LAK on r²SCAN geometries predicts that a Zn atom (bonded to 4 O; 3.46 Å from the defect) at an O vacancy holding one H (charge +1; as H on metal; the missing O was bonded to 1 In and 3 Zn; nearest metals Zn at 2.0 Å, Zn at 2.0 Å, In at 2.4 Å, Zn at 2.4 Å and Zn at 3.2 Å) in amorphous In-Zn oxide (In:Zn = 1:3) (remark: such values missed their lab check; a learned potential made the glass) has a quadrupole coupling C_Q of ⁶⁷Zn of 41.7 MHz.
ωB97X-D3(BJ) predicts that gaseous TiH2Cl (name: chlorodihydridotitanium) has a harmonic wavenumber (mode 1 of 6 in ascending order) of 80 cm-1, a harmonic wavenumber (mode 2 of 6 in ascending order) of 333 cm-1, a harmonic wavenumber (mode 3 of 6 in ascending order) of 433 cm-1, a harmonic wavenumber (mode 4 of 6 in ascending order) of 660 cm-1, a harmonic wavenumber (mode 5 of 6 in ascending order) of 1728 cm-1 and a harmonic wavenumber (mode 6 of 6 in ascending order) of 1767 cm-1.
r²SCAN+rVV10 gives an inhibitor layer of 1,2,4-triazole (bound by triazole + OH* → C2H2N3* + H2O) on OH-terminated amorphous HfO₂ (6.7 OH nm⁻²) (1.19 nm² cell) (remark: this method missed its lab check on layers' densities and losses; one patch of a glass that a learned potential made) a reaction energy per added molecule (from 0 to 0.8 per nm²) of -0.46 eV, a reaction energy per added molecule (from 0.8 to 1.7 per nm²) of -0.61 eV, a reaction energy per added molecule (from 1.7 to 2.5 per nm²) of -0.12 eV, a reaction energy per added molecule (from 2.5 to 3.3 per nm²) of -0.45 eV, a reaction energy per added molecule (from 3.3 to 4.2 per nm²) of -0.12 eV and a reaction energy per added molecule (from 4.2 to 5 per nm²) of 0.76 eV.
scalar-relativistic Hartree-Fock predicts that a free pair of neutral iodine and rhenium atoms (lowest electronic state found, relative to the separate atoms) (remark: not checked against measurements; lacks spin-orbit coupling, which matters here) has an interaction energy (2 Å apart) of 4.738 eV, an interaction energy (2.2 Å apart) of 0.641 eV and an interaction energy (2.4 Å apart) of -1.247 eV.